Simulation summary

Task: estimate the r²SCAN result for Ti3CoPt2GeSi2 (space group Amm2) (remark: doubtful: it includes the strain energy of another functional's geometry).
Answer: Ti₃Co₃GeSi₂–Ti₃Pt₃GeSi₂ mixing energy (P31m endmembers as reference) -0.149 meV atom⁻¹